4H-carborundum, Mo_i center, 4H polytype, charge +1, spin 1/2, about C3v symmetry, nucleus: Si with 4 C at 1.78 to 2.06 Å and 1 Mo at 2.19 Å, 2.19 Å from the atom with the most spin, mean of 3 alike; r2SCAN on HSE06 geometries; integrated spin magnetization in the atom's Voronoi volume: 0.016 electrons